Simulation summary

Ag4AuIn (space group Cmmm) | r2SCAN | occupation n_4d per Ag atom 9.9 | mean energy of the filled silver 4d states measured from the Fermi level -4.87 eV | occupation n_5d per Au atom 9.7 | mean energy of the filled gold 5d states measured from the Fermi level -4.76 eV | occupation n_5s per In atom 1.4 | mean energy of the filled indium 5s states measured from the Fermi level -5.83 eV
Bi12NiO20 (space group C2) | r2SCAN+U | occupation n_2p per O atom 5.0 | band center ε_2p − E_VBM of occupied O states -2.55 eV
La4B4Cl5 (space group C2/m) | r2SCAN | occupation n_3p per Cl atom 5.4 | mean energy of the filled chlorine 3p states measured from the Fermi level -5.89 eV
Sr2Zn12Al5 (space group R-3m) | r2SCAN | occupation n_3d per Zn atom 10 | mean energy of the filled zinc 3d states measured from the Fermi level -7.96 eV | occupation n_3p per Al atom 3.0 | mean energy of the filled aluminum 3p states measured from the Fermi level -4.26 eV
Mo2Co3Ga (space group P63/mmc) | r2SCAN | occupation n_4d per Mo atom 5.3 | mean energy of the filled molybdenum 4d states measured from the Fermi level -2.50 eV | occupation n_3d per Co atom 7.7 | mean energy of the filled cobalt 3d states measured from the Fermi level -3.08 eV | occupation n_4s per Ga atom 1.2 | mean energy of the filled gallium 4s states measured from the Fermi level -8.01 eV
YMg3Rh (space group P21/m) | r2SCAN | occupation n_4d per Y atom 2.4 | mean energy of the filled yttrium 4d states measured from the Fermi level -1.94 eV | occupation n_4d per Rh atom 8.7 | mean energy of the filled rhodium 4d states measured from the Fermi level -2.31 eV
Pd7SnSb2As2 (space group I4/mmm) | r2SCAN | occupation n_5s per Sb atom 1.8 | mean energy of the filled antimony 5s states measured from the Fermi level -9.21 eV | occupation n_5p per Sb atom 3.1 | mean energy of the filled antimony 5p states measured from the Fermi level -3.20 eV | occupation n_4s per As atom 1.7 | mean energy of the filled arsenic 4s states measured from the Fermi level -11.53 eV
Ca2BrClF2 (space group P4mm) | r2SCAN+rVV10 | occupation n_4p per Br atom 5.7 | band center ε_4p − E_VBM of occupied Br states -0.85 eV | occupation n_3p per Cl atom 5.8 | band center ε_3p − E_VBM of occupied Cl states -1.29 eV | occupation n_2p per F atom 5.8 | band center ε_2p − E_VBM of occupied F states -3.52 eV
PaHBr2 (space group R3m) | r2SCAN+rVV10 | occupation n_6d per Pa atom 2.1 | mean energy of the filled protactinium 6d states measured from the Fermi level -5.21 eV | occupation n_5f per Pa atom 2.0 | mean energy of the filled protactinium 5f states measured from the Fermi level -1.11 eV | occupation n_1s per H atom 1.0 | mean energy of the filled hydrogen 1s states measured from the Fermi level -5.50 eV
La4C2Se (space group R-3m) | r2SCAN+rVV10 | occupation n_5d per La atom 2.0 | occupation n_4f per La atom 0.2 | mean energy of the filled lanthanum 4f states measured from the Fermi level -1.84 eV | occupation n_2p per C atom 3.2 | mean energy of the filled carbon 2p states measured from the Fermi level -1.57 eV | occupation n_4p per Se atom 4.5
Ca2YPd3 (space group Cmmm) | r2SCAN | occupation n_4d per Y atom 2.0 | mean energy of the filled yttrium 4d states measured from the Fermi level -2.51 eV | occupation n_4d per Pd atom 9.5 | mean energy of the filled palladium 4d states measured from the Fermi level -3.07 eV
BaZn2SnBi (space group P4/nmm) | r2SCAN+rVV10 | occupation n_5p per Sn atom 4.1 | mean energy of the filled tin 5p states measured from the Fermi level -2.50 eV | occupation n_6s per Bi atom 1.9 | mean energy of the filled bismuth 6s states measured from the Fermi level -11.29 eV | occupation n_6p per Bi atom 4.1 | mean energy of the filled bismuth 6p states measured from the Fermi level -3.09 eV